Q: What does GAM give for W3Ta (Pmm2)?
A: The formation energy from the elements is 0.12 eV atom⁻¹.

Task: estimate the MACE-MPA-0 (machine-learned potential) result for Au₂Zr (I4/mmm, tetragonal).
Answer: formation energy from the elements -0.58 eV atom⁻¹

Q: What does GGA-PBEsol give for InY2Ag (P4/mmm)?
A: The formation energy from the elements is -0.46 eV atom⁻¹.

Q: What does GGA-PBEsol give for CuCa₂O₂Cl (R3̄m, rhombohedral)?
A: The formation energy from the elements is -2.27 eV atom⁻¹.

Task: estimate the TPSS result for Y₃MgN (Pm3̄m, cubic).
Answer: formation energy from the elements -0.78 eV atom⁻¹

Q: What does PET-OMat-S (machine-learned potential) give for HgRb₂GeSe₄ (I4̄2m, tetragonal)?
A: The formation energy from the elements is -0.69 eV atom⁻¹.

Q: What does MS0 give for Fe7NiN2 (I4/mmm) (remark: doubtful: it includes the strain energy of another functional's geometry)?
A: The formation energy from the elements is -0.03 eV atom⁻¹.

Q: What does r²SCAN give for VW₃N₄ (Pm, monoclinic)?
A: The formation energy from the elements is -0.42 eV atom⁻¹.

Task: estimate the GGA-PBEsol result for La₂CaSe₄ (Fd3̄m, cubic).
Answer: formation energy from the elements -1.89 eV atom⁻¹

Task: estimate the optB88-vdW result for SnTiHf₂S₄Se₄ (C2/m, monoclinic) (remark: doubtful: it includes the strain energy of another functional's geometry).
Answer: formation energy from the elements -1.18 eV atom⁻¹

Q: What does rVV10 give for Ir₄YSr (F4̄3m, cubic)?
A: The formation energy from the elements is -0.57 eV atom⁻¹.

Task: estimate the DFT-LDA result for VSnTa₂S₈ (Pmm2, orthorhombic) (remark: doubtful: it includes the strain energy of another functional's geometry).
Answer: formation energy from the elements -0.82 eV atom⁻¹